{"compound": "PaTeClO₆", "space_group": "Imma, No. 74", "method": "r2SCAN shifted to the HSE06 gap", "static refractive index n(0)": 1.82, "high-frequency relative permittivity": 3.30, "n(589 nm)": 1.86, "long-wavelength birefringence": 0.116, "589 nm birefringence": 0.119, "Abbe number (νd)": 29}
{"compound": "Ca₃AgC", "space_group": "P-1, No. 2", "method": "DFT-r2SCAN", "4d-projected electron count per Ag site in the occupied bands": 9.9, "DOS-weighted average of E − EF over occupied Ag 4d states [eV]": -5.10, "2p-projected electron count per C site in the occupied bands": 3.5, "DOS-weighted average of E − EF over occupied C 2p states [eV]": -4.65}
{"compound": "Sc5Si2Bi2", "space_group": "Cmce", "method": "DFT-r2SCAN", "shear modulus G [GPa]": 44.9, "Young's modulus of elasticity [GPa]": 112, "Poisson ratio": 0.25, "density [g/cc]": 5.79, "bulk modulus (K) [GPa]": 73.1, "universal elastic anisotropy (AU)": 0.31}
{"compound": "KMnICl₂", "space_group": "P2₁/m, No. 11", "method": "r2SCAN+U+rVV10", "hole effective mass mh* at 13° from the (100) normal [m_0]": 3.0, "hole eff. mass (13° from c) [m_0]": 7.1, "effective hole mass parallel to b [m_0]": 8.5}
{"compound": "Pt₆Ge₅", "space_group": "P2₁/m, No. 11", "method": "DFT-r2SCAN", "44 component of the elastic stiffness tensor in Voigt notation [GPa]": 63.5, "55 component of the elastic stiffness tensor in Voigt notation [GPa]": 46.8, "66 component of the elastic stiffness tensor in Voigt notation [GPa]": 66.3, "15 component of the elastic stiffness tensor in Voigt notation [GPa]": -17.9, "25 component of the elastic stiffness tensor in Voigt notation [GPa]": -4.1, "35 component of the elastic stiffness tensor in Voigt notation [GPa]": -21.9}
{"compound": "BaNiPaSe₄", "space_group": "P2₁/m, No. 11", "method": "r2SCAN+rVV10", "plasma frequency [eV]": 1.83, "vF,rms [×10⁵ m/s]": 3.59, "figure of merit ρ0λ [×10⁻¹⁶ Ω m²]": 53.5, "lowest Drude plasma frequency [eV]": 0.22, "highest plasma frequency ωp in any direction [eV]": 3.15, "best-axis ρλ [×10⁻¹⁶ Ω m²]": 18.2}
{"compound": "Pu2Ti2O5Se2", "space_group": "I4/mmm", "method": "DFT-r2SCAN", "absorption cross section per particle volume (C_abs/V) for a small sphere immersed in water, 400 to 700 nm [μm²/μm³]": 6.1, "absorption cross section per particle volume (C_abs/V) for a small sphere immersed in water, 700 to 1350 nm [μm²/μm³]": 7.4}
{"compound": "Cs5NaCl6", "space_group": "C2/m", "method": "r2SCAN+rVV10", "conduction-band effective mass [m_0]": 0.45}
{"compound": "AsTeS₂", "space_group": "P1, No. 1", "method": "r2SCAN+rVV10", "valence-band density-of-states effective mass [m_0]": 1.7, "valence-band effective DOS at 300 K [per cm³]": 5.8e+19, "ΔE(VB1–VB2) [eV]": 0.39}
{"compound": "Co2Ni4Zn", "space_group": "C2/m", "method": "DFT-r2SCAN", "net spin moment [μB per atom]": 0.8}
{"compound": "La₆Au₂ON", "space_group": "P2₁/c, No. 14", "method": "r2SCAN+rVV10", "bulk modulus [GPa]": 74}
{"compound": "CaPdAl₅", "space_group": "P4/mmm, No. 123", "method": "DFT-r2SCAN", "⟨V_Bader⟩(Ca) [Å3]": 12.5, "⟨V_Bader⟩(Pd) [Å3]": 35.0, "⟨V_Bader⟩(Al) [Å3]": 16.2}
{"compound": "AuAlS₂", "space_group": "P6₃/mmc, No. 194", "method": "DFT-r2SCAN", "B/G ratio": 2.61, "longitudinal wave speed cL [km/s]": 4.64, "vt [km/s]": 2.34, "average sound velocity [km/s]": 2.62, "Debye temperature TD [K]": 291, "minimum phonon thermal conductivity [W/m-K]": 0.72}
{"compound": "AcBr₂F", "space_group": "R3m, No. 160", "method": "r2SCAN+rVV10", "in-plane (ab) electron effective mass [m_0]": 0.64, "electron effective mass along [001] [m_0]": 1.4}
{"compound": "NaMgAlH₆", "space_group": "P4₂nm, No. 102", "method": "DFT-HSE06", "computed bandgap [eV]": 3.9}
{"compound": "Na₂Li₂PtO₄", "space_group": "C2/m, No. 12", "method": "DFT-r2SCAN", "r2SCAN-calculated gap in the absence of spin-orbit effects [eV]": 1.75}
{"compound": "Ti₃TaRu₂", "space_group": "P4/mmm, No. 123", "method": "DFT-r2SCAN", "atomic volume [A^3/atom]": 15}
{"compound": "MgZr2Rh2", "space_group": "P4/mbm", "method": "DFT-r2SCAN", "⟨q_Bader⟩(Mg) [e]": 1.39, "⟨q_Bader⟩(Zr) [e]": 1.49, "⟨q_Bader⟩(Rh) [e]": -2.19}
{"compound": "Eu₂SiS₄", "space_group": "P2₁/m, No. 11", "method": "DFT-r2SCAN", "44 component of the elastic stiffness tensor in Voigt notation [GPa]": 19.2, "55 component of the elastic stiffness tensor in Voigt notation [GPa]": 31.7, "66 component of the elastic stiffness tensor in Voigt notation [GPa]": 7.9, "15 component of the elastic stiffness tensor in Voigt notation [GPa]": -16.9, "25 component of the elastic stiffness tensor in Voigt notation [GPa]": 1.9, "35 component of the elastic stiffness tensor in Voigt notation [GPa]": 4.8}
{"compound": "Mg5Zn", "space_group": "Pmma", "method": "DFT-r2SCAN", "11 component of the elastic stiffness tensor in Voigt notation [GPa]": 82.3, "12 component of the elastic stiffness tensor in Voigt notation [GPa]": 27.9, "13 component of the elastic stiffness tensor in Voigt notation [GPa]": 23.9, "22 component of the elastic stiffness tensor in Voigt notation [GPa]": 62.0, "23 component of the elastic stiffness tensor in Voigt notation [GPa]": 30.9, "33 component of the elastic stiffness tensor in Voigt notation [GPa]": 81.9}
{"compound": "LaGaO₃", "space_group": "I4/mcm, No. 140", "method": "r2SCAN shifted to the HSE06 gap", "lowest photon energy with direct absorption coefficient α_dir ≥ 1 μm⁻¹ [eV]": 5.40, "computed absorption edge offset above Eg [eV]": 0.52, "lowest photon energy with direct absorption coefficient α_dir ≥ 10 μm⁻¹ [eV]": 6.00, "optical absorption coefficient for vertical transitions at a wavelength of 589 nm [per μm]": 0.00, "ideal solar cell efficiency η (thickness L = 0.5 μm, direct absorption) [%]": 0.0}
{"compound": "Rb3SrCd2Br9", "space_group": "P-3m1", "method": "r2SCAN+rVV10", "electron DOS effective mass [m_0]": 0.30, "effective conduction band density of states (300 K) [per cm³]": 4.2e+18, "E_CB2 − E_CB1 [eV]": 2.08, "effective mass of holes [m_0]": 2.0, "valence-band density-of-states effective mass [m_0]": 7.9, "valence-band effective DOS at 300 K [per cm³]": 5.6e+20}
{"compound": "BaIn₃Bi₄", "space_group": "C2/m, No. 12", "method": "r2SCAN+rVV10", "dNN(In–In) [angstrom]": 2.94, "In–Bi nearest-neighbor distance [angstrom]": 2.97, "Ba–Bi nearest-neighbor distance [angstrom]": 3.76}
{"compound": "trirutile Ta₂VO₆", "method": "r2SCAN+U", "5d-projected electron count per Ta site in the occupied bands": 2.3, "band center ε_5d − E_VBM of occupied Ta states [eV]": -6.60, "3d-projected electron count per V site in the occupied bands": 3.4, "band center ε_3d − E_VBM of occupied V states [eV]": -1.20, "2p-projected electron count per O site in the occupied bands": 4.9, "band center ε_2p − E_VBM of occupied O states [eV]": -5.32}